Q: What does DFT (r2SCAN) give for the (100) surface of KBePO4 in Pna21?
A: The ionization energy is 6.0 eV.

Q: What does DFT (r2SCAN) give for triclinic La7YAg8O16(1 -2 1) in P-1?
A: The ionization energy is 4.9 eV.

Q: What does r2SCAN+rVV10 give for monoclinic cesium tungstate(0 0 1) in C2/m?
A: The ionization energy is 6.3 eV.

Task: estimate the DFT (r2SCAN) result for orthorhombic Ag5SiO4(1 1 0) in Pnnm.
Answer: ionization energy 5.7 eV

Task: estimate the DFT (r2SCAN) result for monoclinic lead sesquioxide(1 0 0) in P21/c.
Answer: ionization energy 5.7 eV

Q: What does DFT (r2SCAN) give for the (112) surface of Mg2SeS in P-4m2?
A: The ionization energy is 6.5 eV.

Q: What does DFT (r2SCAN) give for trigonal Ga3SiCN3(11-20) in P3m1?
A: The ionization energy is 5.4 eV.

Task: estimate the r2SCAN+D4 result for trigonal molybdenum sulfide selenide(0001) in P-3m1.
Answer: ionization energy 4.8 eV

Task: estimate the DFT (r2SCAN) result for monoclinic Ge5Te6(0 1 0) in C2/m.
Answer: ionization energy 4.6 eV

Q: What does DFT (r2SCAN) give for the (100) surface of Ca3Zr2O7 in Cmc21?
A: The ionization energy is 4.9 eV.

Q: What does DFT (r2SCAN) give for tetragonal magnesium niobate(1 1 0) in P42/mnm?
A: The ionization energy is 7.5 eV.

Q: What does r2SCAN+rVV10 give for monoclinic KBiO2(0 1 0) in C2/c?
A: The ionization energy is 4.0 eV.

Task: estimate the DFT (r2SCAN) result for monoclinic LaCuTeS(1 1 -1) in P21/c.
Answer: ionization energy 4.7 eV

Task: estimate the DFT (r2SCAN) result for tetragonal SnVO4(1 0 0) in I41md.
Answer: ionization energy 5.4 eV

Q: What does r2SCAN+rVV10 give for orthorhombic CsLa2CuSe4(1 3 0) in Cmcm?
A: The ionization energy is 4.2 eV.

Q: What does DFT (r2SCAN) give for rhombohedral LaHBrF(0001) in R-3m?
A: The ionization energy is 7.9 eV.

Q: What does r2SCAN+rVV10 give for the (0001) surface of Ca2Pt3O8 in R-3m?
A: The ionization energy is 3.0 eV.

Task: estimate the r2SCAN+rVV10 result for monoclinic Mg2In2Te5(0 0 1) in C2.
Answer: ionization energy 5.7 eV

Q: What does DFT (r2SCAN) give for a (0 1 0)-oriented surface of orthorhombic Mg2AlO2(BO3) in Pbam?
A: The ionization energy is 4.5 eV.

Task: estimate the r2SCAN+U result for tetragonal MgNiO2(0 0 1) in I41/amd.
Answer: ionization energy 5.1 eV

Q: What does DFT (r2SCAN) give for rock-salt strontium sulphide(1 0 0)?
A: The ionization energy is 4.8 eV.

Q: What does DFT (r2SCAN) give for monoclinic Sr4GeN4(0 2 1) in C2/c?
A: The ionization energy is 1.9 eV.

Task: estimate the DFT (r2SCAN) result for orthorhombic Mg2ZnS3(0 1 0) in Fdd2.
Answer: ionization energy 6.7 eV

Q: What does DFT (r2SCAN) give for the (010) surface of BaMg2O3 in Cmc21?
A: The ionization energy is 4.3 eV.

Q: What does DFT (r2SCAN) give for the (100) surface of Dy3Sb5O12 in I-43m (remark: 4f levels left out)?
A: The ionization energy is 5.0 eV.

Q: What does DFT (r2SCAN) give for the (0001) surface of Sc6MoO12 in R-3?
A: The ionization energy is 7.0 eV.

Q: What does DFT (r2SCAN) give for monoclinic CaPbAl4O8(1 0 0) in P21?
A: The ionization energy is 4.5 eV.

Q: What does r2SCAN+rVV10 give for tetragonal Ba4SnSb4(1 1 0) in P42/nmc?
A: The ionization energy is 3.5 eV.

Q: What does r2SCAN+U+rVV10 give for orthorhombic perovskite NdVO3(2 1 -1) (remark: 4f levels left out)?
A: The ionization energy is 4.3 eV.

Q: What does DFT (r2SCAN) give for the (10-1) surface of SrBi4O8 in P-1?
A: The ionization energy is 4.7 eV.

Q: What does r2SCAN+D4 give for the (0001) surface of hexagonal GeSb2Te4 in R-3m?
A: The ionization energy is 5.0 eV.

Q: What does r2SCAN+U+rVV10 give for the (10-1) surface of K3Ni2O4 in Cmcm?
A: The ionization energy is 2.1 eV.